LAK with a full core hole on r2SCAN geometries run on amorphous Ga-Zn-O with Ga:Zn = 5:1, O atom (neighbours Ga at 1.87 Å (which has 4 O), Ga at 1.92 Å (4 O), Ga at 1.92 Å (4 O); 2.08 Å from the defect) at an O vacancy (charge +2; the missing O was bonded to 4 Ga; nearest metals Ga at 2.0 Å, Ga at 2.1 Å, Ga at 2.3 Å, Ga at 2.4 Å and Ga at 3.6 Å), 1 eV broadening, energy scale calibrated to ZnO's measured peak (remark: not checked against measurements; a learned potential made the glass) finished: σ_peak of the O K-edge absorption (single peak) = 1.50 Mb
r2SCAN meta-GGA run on F on O's site in amorphous In-Zn oxide (In:Zn = 5:1), at an O site originally bonded to In at 2.04 Å, In at 2.06 Å, In at 2.08 Å, Fermi level at the conduction band minimum, against ½F2 and ½O2 (remark: a learned potential made the glass; not checked against measurements; one site in one model; it settled at another place or with other bonds) finished: charged-state formation energy (q = +1) = -2.18 eV
DFT (PBEsol) run on rutile SnO2 (P4_2/mnm), Mg_i defect, charge +2 finished: distance between Mg and its 2 nearest O neighbours = 1.91 Å, k_stretch(Mg–O) for the 2 nearest O atoms = 9.2 eV/Å², distance from Mg to each of its 3rd to 6th closest O neighbors = 2.13 Å, Mg–O stretching force constant for the 3rd to 6th nearest O atoms = 1.1 eV/Å²
PBEsol on HSE06 geometries run on HfO2/SiO2 on s-Si0.75Ge0.25(001) (pseudomorphic to Si), Si vacancy with added 2 H (charge -1; spin moment 1 μB; 2.5 Å into the Si0.75Ge0.25 from the Si0.75Ge0.25/SiO2 interface at the channel's upper face; nearest its centre are H at 0.9 Å, H at 0.9 Å and Si at 2.3 Å) in a stack (remark: atoms' shifts narrowly missed their lab check; one small model of the interface; the alloy is an ordered stand-in) finished: defect-induced initial-state Si 2p binding-energy shift for one atom 2.3 Å from the defect center (lower-valued of 2 site types at that distance) = -0.54 eV, initial-state Si 2p BE shift due to the defect for the atom with the higher of 2 distinct values 2.3 Å from its center = -0.47 eV, initial-state Si 2p binding energy shift due to the defect, for a single atom 2.5 Å from the defect centre = -0.51 eV, initial-state Si 2p binding energy shift due to the defect, for a single atom 2.7 Å from the defect centre = -0.66 eV, initial-state Si 2p binding energy shift due to the defect, for a single atom 3.6 Å from the defect centre = -0.13 eV, average initial-state Si 2p BE shift due to the defect for 2 atoms 3.7 Å from its center = -0.18 eV
r2SCAN-D4//ωB97X-D3(BJ) run on the gas-phase ligand exchange Pt(acac)2 + SiH2Cl2 → PtH(acac) + SiHCl2OC(CH3)(CHC(CH3)(O)), acac: acetylacetonate (remark: not checked against measurements) finished: H(products) − H(reactants) at 298 K = 107.0 kJ mol⁻¹
r2SCAN+rVV10 run on a shorted capacitor of polar (Pca21) Hf0.5Zr0.5O2 (001) between Ti-ended TiN(111) electrodes, 8 cation planes thick, ordered alloy, rock-salt TiN strained to fit the film, single domain, polarization counted from cubic fluorite, with Sn in place of all the outermost cations at its top interface, polarized away from the top interface, at the interface that the polarization points toward (remark: not checked against measurements; an interface reacted; the film became distorted at an interface; the film reconstructed here) finished: interfacial separation (outermost film cations to first electrode plane) = 2.67 Å, buckling of the interfacial electrode plane = 0.15 Å, Bader charge summed over the near half of the electrode, per interface area = 5.96 e/nm², Bader atomic charge averaged over the film's outermost O atoms = -1.41 e, Δz_max of the film's O beyond its outermost cations = 1.60 Å
rev-vdW-DF2 run on reaction Ru(dmbd)(CO)3* + O* → Ru(CH3C(CH2)C(CH2)CH2)(CO)3* + OH* on Ru(10-15), dmbd: 2,3-dimethylbutadiene (remark: this method puts whole depositions too far uphill) finished: ΔE of reaction with adsorbates at infinite separation = 0.17 eV
r2SCAN+rVV10 run on α-cristobalite SiO2(101) surface with 4.9 single silanol groups per nm², loss peak (mostly the antisymmetric deformation of CH3 bonded to Si; the higher in wavenumber of 2 such) in the infrared difference spectrum (after less before, reacting groups only, field normal to the surface, 20 cm-1 line width) of the step O-SiMe3* + ZnEt2 → O-ZnEt* + SiMe3Et (earlier: SiMe3(NMe2) binds at O-H and loses NMe2 as HNMe2), 1.6 nm² cell (remark: not checked against measurements; the product may have lower forms) finished: decrease in IR intensity per cell (single-line equivalent, matched by peak height) = 4.2 km/mol